Relaxed structures from a DFT study of O on C's site next to Ti on Si's site in SiC (P63mc)

They can include metastable forms and reference structures, such as a clean host or a free molecule. Learned potentials proposed many of the starting structures, and made any amorphous part.

A periodic cell (C199OSi199Ti), relaxed in r2SCAN:
400
Lattice="15.3894 0 0 -7.6947 13.3276 0 0 0 20.1543" pbc="T T T"
Si 3.077 0 0.001
Si 6.155 0 0.001
Si 1.537 2.665 -0.001
Si 4.616 2.666 0.002
Si -0.001 5.33 -0.001
Si 3.078 5.331 0.003
Si 6.156 5.332 0.002
Si -1.54 7.997 0.001
Si 1.539 7.996 0.002
Si 4.617 7.997 0.002
Si 7.694 7.997 0
Si 10.771 7.996 0
Si -3.079 10.662 0.003
Si -0.001 10.662 0.001
Si 9.232 10.661 0
C 1.533 2.663 1.888
C 4.61 2.664 1.891
C 7.686 2.664 1.886
C 10.759 2.665 1.872
C 13.84 2.66 1.88
C -0.005 5.328 1.888
C 3.073 5.329 1.892
C 6.151 5.33 1.891
C 9.228 5.33 1.886
C 12.305 5.329 1.883
C -1.543 7.994 1.889
C 1.534 7.992 1.891
C 4.613 7.994 1.891
C 7.691 7.995 1.889
C 10.768 7.995 1.888
C -3.081 10.66 1.892
C -0.005 10.659 1.89
C 3.072 10.656 1.886
C 6.151 10.658 1.886
C 9.23 10.659 1.888
C -4.621 13.326 1.889
C -1.545 13.326 1.89
C 1.531 13.324 1.882
C 4.609 13.317 1.872
C 7.69 13.323 1.883
Si -0.008 1.772 2.509
Si 3.071 1.775 2.52
Si 6.148 1.775 2.52
Si 9.223 1.773 2.509
Si 12.291 1.766 2.489
Si -1.547 4.439 2.509
Si 1.533 4.439 2.519
Si 4.611 4.441 2.522
Si 7.689 4.44 2.518
Si 10.766 4.439 2.511
Si -3.083 7.106 2.516
Si -0.006 7.104 2.52
Si 3.073 7.105 2.522
Si 6.152 7.106 2.521
Si 9.229 7.106 2.518
Si -4.621 9.771 2.52
Si -1.544 9.77 2.522
Si 1.533 9.768 2.52
Si 4.612 9.771 2.518
Si 7.69 9.771 2.518
Si -6.16 12.436 2.516
Si -3.084 12.437 2.522
Si -0.007 12.435 2.518
Si 3.068 12.432 2.509
Si 6.149 12.435 2.511
C -0.016 1.771 4.403
C 3.064 1.774 4.416
C 6.141 1.774 4.416
C 9.212 1.769 4.403
C 12.27 1.754 4.365
C -1.553 4.432 4.403
C 1.531 4.438 4.415
C 4.609 4.44 4.42
C 7.687 4.439 4.414
C 10.763 4.437 4.407
C -3.085 7.106 4.41
C -0.01 7.098 4.416
C 3.071 7.103 4.42
C 6.15 7.105 4.417
C 9.228 7.105 4.414
C -4.623 9.77 4.415
C -1.547 9.766 4.42
C 1.528 9.763 4.416
C 4.61 9.769 4.414
C 7.689 9.771 4.414
C -6.161 12.435 4.41
C -3.089 12.436 4.42
C -0.013 12.432 4.414
C 3.059 12.425 4.403
C 6.146 12.434 4.407
Si 3.066 -0.001 5.042
Si 13.802 2.638 4.976
Si 1.52 2.664 5.037
Si 4.602 2.662 5.04
Si 7.68 2.661 5.034
Si 10.75 2.653 5.013
Si -0.011 5.316 5.037
Si 3.069 5.326 5.043
Si 6.149 5.328 5.039
Si 9.227 5.327 5.035
Si 12.304 5.329 5.025
Si -1.546 7.987 5.042
Si 1.529 7.986 5.04
Si 4.611 7.993 5.039
Si 7.69 7.994 5.038
Si 10.767 7.994 5.037
Si -3.086 10.658 5.041
Si -0.009 10.655 5.039
Si 3.066 10.652 5.034
Si 6.149 10.659 5.035
Si 9.228 10.659 5.037
Si -1.55 13.324 5.039
Si 1.525 13.32 5.03
Si 4.595 13.315 5.013
Si 7.689 13.322 5.025
C 13.737 2.6 6.826
C 3.062 0.004 6.938
C 1.51 2.667 6.929
C 4.597 2.664 6.932
C 7.675 2.661 6.923
C 10.732 2.651 6.9
C -0.014 5.306 6.929
C 3.069 5.326 6.939
C 6.15 5.329 6.929
C 9.229 5.329 6.926
C 12.305 5.334 6.912
C -1.544 7.981 6.938
C 1.528 7.98 6.932
C 4.612 7.993 6.929
C 7.692 7.996 6.928
C 10.769 7.995 6.926
C 3.064 10.648 6.923
C -3.085 10.658 6.933
C -0.009 10.654 6.929
C 6.151 10.66 6.926
C 9.231 10.66 6.926
C -1.551 13.325 6.929
C 1.523 13.319 6.92
C 4.584 13.3 6.9
C 7.694 13.321 6.912
Si 13.821 0.837 7.506
Si 10.756 0.879 7.543
Si -0.135 3.477 7.456
Si 12.252 3.555 7.506
Si 1.52 0.907 7.564
Si 4.606 0.888 7.561
Si 7.684 0.885 7.555
Si 9.213 3.549 7.552
Si 3.055 3.551 7.565
Si 6.143 3.552 7.558
Si -1.533 6.195 7.564
Si 1.525 6.202 7.565
Si 4.614 6.219 7.561
Si 7.693 6.219 7.558
Si 10.77 6.22 7.556
Si -3.08 8.878 7.56
Si -0.006 8.877 7.561
Si 3.07 8.876 7.558
Si 6.154 8.884 7.558
Si 9.233 8.885 7.558
Si -1.545 11.547 7.559
Si 1.53 11.543 7.555
Si 4.602 11.536 7.552
Si 7.693 11.549 7.556
Si -4.624 11.553 7.56
C 13.852 0.776 9.383
C 10.768 0.886 9.439
C 9.222 3.553 9.447
C 12.215 3.612 9.383
C 4.61 11.541 9.447
C 4.618 0.895 9.459
C 7.692 0.889 9.452
C 1.513 0.962 9.474
C 3.121 3.572 9.468
C 6.166 3.56 9.455
C -1.488 6.161 9.474
C 1.576 6.248 9.468
C 4.637 6.231 9.457
C 7.705 6.225 9.453
C 10.78 6.236 9.453
C -3.067 8.876 9.458
C 0.006 8.883 9.459
C 3.088 8.892 9.455
C 6.165 8.892 9.453
C 9.241 8.89 9.454
C 1.537 11.549 9.452
C 7.712 11.549 9.453
C -4.619 11.565 9.458
C -1.538 11.551 9.456
Ti -1.405 2.743 9.692
O 0.4 3.785 9.971
Si 3.078 0.019 10.091
Si 6.158 0 10.08
Si 9.233 0 10.072
Si 4.649 2.669 10.088
Si 7.699 2.666 10.077
Si 10.767 2.664 10.062
Si 6.171 5.337 10.08
Si 9.243 5.332 10.074
Si 12.31 5.332 10.084
Si 3.114 5.352 10.093
Si -4.614 8.002 10.081
Si -1.523 7.988 10.091
Si 1.557 8.023 10.088
Si 4.629 8.008 10.08
Si 7.703 8.002 10.077
Si -6.15 10.663 10.081
Si -3.073 10.665 10.081
Si 0.001 10.664 10.08
Si 3.08 10.666 10.077
Si 6.161 10.67 10.074
Si 4.612 13.324 10.062
Si 7.694 13.326 10.084
Si 1.676 2.699 10.203
Si 0.097 5.434 10.203
C 12.328 0.012 11.949
C -1.487 2.696 11.931
C 10.791 2.674 11.949
C 0.012 0.007 11.968
C 3.089 0.005 11.977
C 6.164 0.004 11.969
C 9.244 0.006 11.961
C 1.6 2.663 12.043
C 4.639 2.668 11.979
C 7.71 2.669 11.966
C -3.066 5.338 11.968
C 3.096 5.342 11.98
C 6.169 5.336 11.969
C 9.245 5.336 11.963
C 0.028 5.386 12.043
C -4.608 8.002 11.97
C -1.529 8.004 11.977
C 1.552 8.015 11.979
C 4.627 8.006 11.969
C 7.704 8.002 11.966
C -6.147 10.667 11.97
C -3.072 10.666 11.969
C 0.007 10.668 11.969
C 3.088 10.674 11.966
C 6.165 10.67 11.963
Si 12.364 1.808 12.548
Si 0.006 1.796 12.589
Si 3.117 1.769 12.643
Si 6.176 1.78 12.604
Si 9.255 1.784 12.59
Si -1.519 4.439 12.589
Si 4.635 4.447 12.608
Si 7.708 4.446 12.597
Si 10.786 4.446 12.591
Si 1.567 4.459 12.642
Si -3.07 7.112 12.602
Si 0.013 7.147 12.643
Si 3.091 7.122 12.608
Si 6.166 7.114 12.599
Si 9.242 7.112 12.597
Si -4.61 9.778 12.601
Si -1.533 9.782 12.602
Si 1.551 9.79 12.604
Si 4.627 9.784 12.597
Si 7.702 9.78 12.597
Si -6.149 12.445 12.602
Si -3.068 12.44 12.602
Si 0.011 12.446 12.597
Si 6.166 12.45 12.591
Si 3.094 12.454 12.59
C 0.016 1.781 14.495
C 3.101 1.775 14.523
C 6.169 1.78 14.498
C 9.246 1.783 14.486
C 12.327 1.787 14.469
C 4.627 4.446 14.502
C 7.704 4.447 14.492
C 10.782 4.448 14.488
C -1.528 4.455 14.495
C 1.554 4.451 14.521
C -3.069 7.115 14.497
C 0.01 7.129 14.523
C 3.086 7.116 14.502
C 6.163 7.113 14.494
C 9.241 7.112 14.492
C -4.61 9.778 14.495
C -1.533 9.781 14.497
C 1.548 9.784 14.498
C 4.625 9.78 14.492
C 7.702 9.778 14.492
C -6.146 12.444 14.497
C -3.069 12.442 14.497
C 0.009 12.445 14.493
C 3.089 12.448 14.486
C 6.165 12.445 14.488
Si 0.008 0.007 15.114
Si 6.165 0.003 15.119
Si 9.244 0.006 15.111
Si 12.322 0.014 15.103
Si -1.528 2.672 15.106
Si 1.55 2.666 15.126
Si 4.634 2.669 15.13
Si 7.708 2.669 15.114
Si 10.789 2.668 15.103
Si -3.068 5.335 15.114
Si 0.006 5.341 15.126
Si 3.091 5.339 15.131
Si 6.166 5.336 15.119
Si 9.244 5.334 15.113
Si -4.61 8.001 15.117
Si -1.535 8.007 15.129
Si 1.55 8.01 15.13
Si 4.626 8.004 15.119
Si 7.702 8.001 15.116
Si -6.149 10.666 15.117
Si -3.072 10.666 15.12
Si 0.007 10.669 15.119
Si 3.087 10.672 15.114
Si 6.163 10.67 15.113
Si -4.606 13.326 15.129
C 0.005 0.002 17.004
C 3.083 -0.001 17.014
C 6.16 0.002 17.007
C 9.238 0.003 17.001
C 12.317 0.005 16.996
C -1.533 2.669 17
C 1.545 2.668 17.013
C 4.625 2.669 17.015
C 7.701 2.668 17.003
C 10.779 2.668 16.996
C -3.074 5.335 17.004
C 0.005 5.336 17.013
C 3.086 5.336 17.015
C 6.162 5.334 17.007
C 9.239 5.334 17.002
C -4.613 8 17.006
C -1.537 8.002 17.014
C 1.546 8.002 17.015
C 4.622 8.001 17.007
C 7.699 8 17.005
C -6.152 10.664 17.006
C -3.075 10.664 17.009
C 0.003 10.665 17.007
C 3.083 10.666 17.003
C 6.161 10.665 17.002
Si 1.542 0.89 17.638
Si 4.621 0.89 17.64
Si 7.699 0.891 17.634
Si 10.777 0.892 17.627
Si 13.854 0.892 17.629
Si 0.003 3.556 17.636
Si 3.083 3.557 17.641
Si 6.163 3.557 17.639
Si 9.239 3.556 17.629
Si 12.316 3.556 17.629
Si -1.537 6.222 17.638
Si 1.544 6.223 17.641
Si 4.623 6.224 17.64
Si 7.7 6.222 17.635
Si 10.776 6.222 17.634
Si -3.076 8.888 17.64
Si 0.003 8.889 17.64
Si 3.084 8.89 17.639
Si 6.16 8.889 17.635
Si 9.237 8.887 17.636
Si -4.614 11.551 17.64
Si -1.536 11.553 17.638
Si 1.543 11.554 17.634
Si 4.621 11.555 17.629
Si 7.698 11.553 17.634
C 1.539 0.888 19.533
C 4.617 0.889 19.534
C 7.693 0.889 19.529
C 10.771 0.888 19.523
C 13.85 0.887 19.525
C -0.001 3.554 19.53
C 3.078 3.555 19.535
C 6.156 3.556 19.533
C 9.231 3.556 19.524
C 12.31 3.554 19.525
C -1.54 6.22 19.533
C 1.539 6.22 19.535
C 4.618 6.22 19.535
C 7.694 6.22 19.531
C 10.771 6.22 19.529
C -3.079 8.886 19.535
C 0 8.885 19.534
C 3.079 8.885 19.533
C 6.156 8.885 19.531
C 9.233 8.885 19.531
C -4.617 11.55 19.535
C 1.538 11.55 19.529
C 4.616 11.548 19.524
C 7.695 11.55 19.529
C -1.54 11.551 19.533
Si 9.232 0 20.148
Si 15.387 -0.001 20.15
Si 10.768 2.666 20.142
Si 13.848 2.664 20.147
Si 12.309 5.33 20.15
Si 4.615 13.324 20.142
Si 7.693 2.666 20.151
Si 9.232 5.331 20.151
Si 3.077 10.661 20.151
Si 6.155 10.661 20.151
